{"compound": "(110) surface of molybdenum with a 2×1 superstructure of oxygen in threefold hollows at half-monolayer coverage", "system": "surface Mo atom (bonded to O and 10 Mo, and to Zn of the adsorbate; 1.2 Å below the adsorbate-free surface's top heavy atom) beside intact adsorbed ZnEt2, 0.89 nm⁻² coverage", "method": "RPBE ΔSCF on r2SCAN+rVV10 geometries", "remark": "its lab check passed, but had no case like this; at best metastable, as a reacted form is lower", "molybdenum 3d5/2 electron binding energy below the Fermi level after calibration against a single experimental peak [eV]": 227.91, "Mo 3d5/2 BE shift from the substrate signal [eV]": 0.01}